First-principles data

Calculations on free carriers (electrons) in pyrite-type SnO₂ with PBEsol on HSE06 bands yield a drift mobility at 300 K of 300 cm²/(V s), a weighted mobility at 300 K of 25 cm²/(V s), a diffusion coefficient at 300 K of 7.8 cm²/s, a momentum relaxation time at 300 K of 34 fs, an acoustic branches share of resistance to nearest 5 percent of 0.00 and a conductivity mass at 300 K of 0.20 m_e.
With PBEsol on HSE06 bands, we obtain for free carriers (electrons) in gahnite (ZnAl₂O₄) a drift mobility at 300 K of 280 cm²/(V s), a weighted mobility at 300 K of 64 cm²/(V s), a diffusion coefficient at 300 K of 7.2 cm²/s, a momentum relaxation time at 300 K of 61 fs, an acoustic branches share of resistance to nearest 5 percent of 0.00 and a conductivity mass at 300 K of 0.38 m_e.
Calculations on free carriers (electrons) in chalcopyrite-type ZnSiP₂ with PBEsol on HSE06 bands yield a drift mobility at 300 K (a) of 890 cm²/(V s) and a drift mobility at 300 K (c) of 310 cm²/(V s).
Calculations on mobile holes (h⁺) in chalcopyrite AgGaS₂ (I-42d) with PBEsol on HSE06 bands with spin–orbit coupling (remark: The power factor isn't converged with the carriers' mesh of wavevectors) yield a drift mobility at 300 K (a) of 29 cm²/(V s) and a drift mobility at 300 K (c) of 53 cm²/(V s).
Calculations on mobile holes (h⁺) in ZrO₂ (Pca2₁) with PBEsol on HSE06 bands with spin–orbit coupling yield a drift mobility at 300 K (a) of 18 cm²/(V s), a drift mobility at 300 K (b) of 3.7 cm²/(V s) and a drift mobility at 300 K (c) of 8.8 cm²/(V s).
Calculations on free carriers (electrons) in ordered ZnSe₀.₇₅S₀.₂₅ (P-43m) with PBEsol on HSE06 bands yield a drift mobility at 300 K of 630 cm²/(V s), a weighted mobility at 300 K of 37 cm²/(V s), a diffusion coefficient at 300 K of 16 cm²/s, a momentum relaxation time at 300 K of 58 fs, an acoustic branches share of resistance to nearest 5 percent of 0.00 and a conductivity mass at 300 K of 0.16 m_e.
Calculations on electrons in chalcopyrite CdSiAs2 (I-42d) with PBEsol on HSE06 bands yield a drift mobility at 300 K of 4400 cm²/(V s), a weighted mobility at 300 K of 110 cm²/(V s), a diffusion coefficient at 300 K of 110 cm²/s, a momentum relaxation time at 300 K of 230 fs, an acoustic branches share of resistance to nearest 5 percent of 5 and a conductivity mass at 300 K of 0.092 m_e.
Calculations on mobile holes (h⁺) in MgGeAs₂ (I-42d) with PBEsol on HSE06 bands with spin–orbit coupling yield a drift mobility at 300 K (a) of 390 cm²/(V s) and a drift mobility at 300 K (c) of 890 cm²/(V s).
Calculations on free carriers (electrons) in rock-salt MgO with PBEsol on HSE06 bands yield a drift mobility at 300 K of 320 cm²/(V s), a weighted mobility at 300 K of 68 cm²/(V s), a diffusion coefficient at 300 K of 8.3 cm²/s, a momentum relaxation time at 300 K of 66 fs, an acoustic branches share of resistance to nearest 5 percent of 5 and a conductivity mass at 300 K of 0.37 m_e.
Calculations on holes in 2H-SiC (P63mc) with PBEsol on HSE06 bands with spin–orbit coupling yield a drift mobility at 300 K of 140 cm²/(V s), a weighted mobility at 300 K of 300 cm²/(V s), a diffusion coefficient at 300 K of 3.6 cm²/s, a momentum relaxation time at 300 K of 94 fs, an acoustic branches share of resistance to nearest 5 percent of 50 and a conductivity mass at 300 K of 1.2 m_e.
Calculations on free carriers (electrons) in LiNbO3-type ZnSnO₃ (R3c) with PBEsol on HSE06 bands yield a drift mobility at 300 K of 240 cm²/(V s), a weighted mobility at 300 K of 28 cm²/(V s), a diffusion coefficient at 300 K of 6.2 cm²/s, a momentum relaxation time at 300 K of 34 fs, an acoustic branches share of resistance to nearest 5 percent of 5 and a conductivity mass at 300 K of 0.25 m_e.
Calculations on mobile holes (h⁺) in Mg₂PN₃ (Cmc2₁) with PBEsol on HSE06 bands yield a drift mobility at 300 K (a) of 31 cm²/(V s), a drift mobility at 300 K (b) of 23 cm²/(V s) and a drift mobility at 300 K (c) of 24 cm²/(V s).
Calculations on mobile holes (h⁺) in beta-InSe with PBEsol on HSE06 bands with spin–orbit coupling yield a drift mobility at 300 K of 120 cm²/(V s), a weighted mobility at 300 K of 62 cm²/(V s), a diffusion coefficient at 300 K of 3.1 cm²/s, a momentum relaxation time at 300 K of 26 fs, an acoustic branches share of resistance to nearest 5 percent of 5 and a conductivity mass at 300 K of 0.38 m_e.
With PBEsol on HSE06 bands with spin–orbit coupling, we obtain for mobile holes (h⁺) in chalcopyrite MgGeP₂ a drift mobility at 300 K of 330 cm²/(V s), a weighted mobility at 300 K of 94 cm²/(V s), a diffusion coefficient at 300 K of 8.5 cm²/s, a momentum relaxation time at 300 K of 88 fs, an acoustic branches share of resistance to nearest 5 percent of 10 and a conductivity mass at 300 K of 0.47 m_e.
Calculations on mobile holes (h⁺) in ordered Ga₀.₈₇₅Al₀.₁₂₅P (F-43m) with PBEsol on HSE06 bands with spin–orbit coupling (remark: The power factor isn't converged with the carriers' mesh of wavevectors) yield a drift mobility at 300 K of 230 cm²/(V s), a weighted mobility at 300 K of 210 cm²/(V s), a diffusion coefficient at 300 K of 5.9 cm²/s, a momentum relaxation time at 300 K of 68 fs, an acoustic branches share of resistance to nearest 5 percent of 25 and a conductivity mass at 300 K of 0.52 m_e.
With PBEsol on HSE06 bands, we obtain for free carriers (electrons) in alpha-quartz GeO₂ (P3₁21) a drift mobility at 300 K (a) of 91 cm²/(V s) and a drift mobility at 300 K (c) of 110 cm²/(V s).
With PBEsol on HSE06 bands, we obtain for free carriers (electrons) in chalcopyrite CuAlSe₂ a drift mobility at 300 K (a) of 1200 cm²/(V s) and a drift mobility at 300 K (c) of 1200 cm²/(V s).
Calculations on free carriers (electrons) in ordered Ge₀.₂₅Si₀.₇₅ (P-4m2) with PBEsol on HSE06 bands yield a drift mobility at 300 K of 2100 cm²/(V s), a weighted mobility at 300 K of 460 cm²/(V s), a diffusion coefficient at 300 K of 54 cm²/s, a momentum relaxation time at 300 K of 450 fs, an acoustic branches share of resistance to nearest 5 percent of 45 and a conductivity mass at 300 K of 0.37 m_e.
Calculations on free carriers (electrons) in ordered In₀.₅Al₀.₅N (Pmc2₁) with PBEsol on HSE06 bands yield a drift mobility at 300 K of 800 cm²/(V s), a weighted mobility at 300 K of 83 cm²/(V s), a diffusion coefficient at 300 K of 21 cm²/s, a momentum relaxation time at 300 K of 100 fs, an acoustic branches share of resistance to nearest 5 percent of 25 and a conductivity mass at 300 K of 0.23 m_e.
With PBEsol on HSE06 bands with spin–orbit coupling, we obtain for electrons in Zr3GeO8 (I-42m) (remark: Along at least one direction, the mobility isn't converged; The power factor isn't converged with the carriers' mesh of wavevectors) a drift mobility at 300 K (a) of 17 cm²/(V s) and a drift mobility at 300 K (c) of 6.8 cm²/(V s).
With PBEsol on HSE06 bands with spin–orbit coupling, we obtain for mobile holes (h⁺) in ScRhF₆ (R-3) (remark: At their thermal speed the carriers would travel less than 0.5 nm between collisions, so transport in bands, which the calculation assumes, doesn't hold) a drift mobility at 300 K (a) of 0.11 cm²/(V s) and a drift mobility at 300 K (c) of 0.46 cm²/(V s).
Calculations on mobile holes (h⁺) in molybdenite (MoS₂) (P6₃/mmc) with PBEsol on HSE06 bands yield a drift mobility at 300 K of 420 cm²/(V s), a weighted mobility at 300 K of 250 cm²/(V s), a diffusion coefficient at 300 K of 11 cm²/s, a momentum relaxation time at 300 K of 170 fs, an acoustic branches share of resistance to nearest 5 percent of 60 and a conductivity mass at 300 K of 0.72 m_e.
Calculations on mobile holes (h⁺) in hafnon (HfSiO₄) with PBEsol on HSE06 bands (remark: Along at least one direction, the mobility isn't converged; The power factor isn't converged with the carriers' mesh of wavevectors) yield a drift mobility at 300 K (a) of 9.1 cm²/(V s) and a drift mobility at 300 K (c) of 3.2 cm²/(V s).
Calculations on free carriers (electrons) in rock-salt PbSe with PBEsol on HSE06 bands with spin–orbit coupling (remark: The mobility isn't shown to be converged with the carriers' mesh of wavevectors; HSE06's gap is hardly wider than PBEsol's, or is narrower, as it can be where PBEsol inverts the bands. The scattering would then be that of the wrong states, so the values are doubtful) yield a drift mobility at 300 K of 1600 cm²/(V s), a weighted mobility at 300 K of 190 cm²/(V s), a diffusion coefficient at 300 K of 41 cm²/s, a momentum relaxation time at 300 K of 83 fs, a conductivity mass at 300 K of 0.092 m_e and a density of states mass of all valleys at 300 K of 0.25 m_e.
With PBEsol on HSE06 bands, we obtain for mobile holes (h⁺) in CaSnO₃ (R-3) (remark: The power factor isn't converged with the carriers' mesh of wavevectors; At their thermal speed the carriers would travel less than 0.5 nm between collisions, so transport in bands, which the calculation assumes, doesn't hold) a drift mobility at 300 K of 1.7 cm²/(V s), a weighted mobility at 300 K of 120 cm²/(V s), a diffusion coefficient at 300 K of 0.044 cm²/s, a momentum relaxation time at 300 K of 3.8 fs, an acoustic branches share of resistance to nearest 5 percent of 10 and a conductivity mass at 300 K of 3.8 m_e.
Calculations on holes in wurtzite CdSe (P63mc) with PBEsol on HSE06 bands with spin–orbit coupling yield a drift mobility at 300 K (a) of 52 cm²/(V s) and a drift mobility at 300 K (c) of 40 cm²/(V s).
With PBEsol on HSE06 bands, we obtain for mobile holes (h⁺) in hexagonal GaS a drift mobility at 300 K (a) of 21 cm²/(V s) and a drift mobility at 300 K (c) of 140 cm²/(V s).
Calculations on mobile holes (h⁺) in ordered Hf₀.₂₅Zr₀.₇₅O₂ (I-42m) with PBEsol on HSE06 bands with spin–orbit coupling (remark: At their thermal speed the carriers would travel less than 0.5 nm between collisions, so transport in bands, which the calculation assumes, doesn't hold) yield a drift mobility at 300 K of 4.3 cm²/(V s), a weighted mobility at 300 K of 78 cm²/(V s), a diffusion coefficient at 300 K of 0.11 cm²/s, a momentum relaxation time at 300 K of 4.9 fs, an acoustic branches share of resistance to nearest 5 percent of 5 and a conductivity mass at 300 K of 2.0 m_e.
With PBEsol on HSE06 bands with spin–orbit coupling, we obtain for mobile holes (h⁺) in corundum (Al₂O₃) a drift mobility at 300 K (a) of 8.0 cm²/(V s) and a drift mobility at 300 K (c) of 15 cm²/(V s).
Calculations on mobile holes (h⁺) in ordered Ga₀.₅Al₀.₅Sb (P-4m2) with PBEsol on HSE06 bands with spin–orbit coupling yield a drift mobility at 300 K (a) of 660 cm²/(V s) and a drift mobility at 300 K (c) of 680 cm²/(V s).
With PBEsol on HSE06 bands with spin–orbit coupling, we obtain for holes in GeS2 (I-42d) (remark: The power factor isn't converged with the carriers' mesh of wavevectors) a drift mobility at 300 K (a) of 26 cm²/(V s) and a drift mobility at 300 K (c) of 42 cm²/(V s).
With PBEsol on HSE06 bands with spin–orbit coupling, we obtain for electrons in 2H-MoTe2 (P63/mmc) a drift mobility at 300 K (a) of 140 cm²/(V s) and a drift mobility at 300 K (c) of 150 cm²/(V s).